DFT results

Q: What does r2SCAN give for Mo in an interstitial position in zinc-blende gallium arsenide (F$\bar{4}$3m) (charge 0, atom: As with 4 Ga at 2.44 to 2.51 Å and 1 Mo at 2.86 Å, 2.9 Å from the defect)?
A: The Bader charge of As (ground state) is -0.73 e and the change in the Bader charge of As (from the perfect crystal) is -0.06 e.